Calculated properties

At the hybrid DFT (HSE06) level, F on O's site in amorphous Si2N2O (mean over sites) (remark: this method failed its lab check in oxides; a learned potential made the glass) shows a (+/0) level relative to the valence band maximum of 3.04 eV and a donor ionization energy (+/0) of 1.64 eV.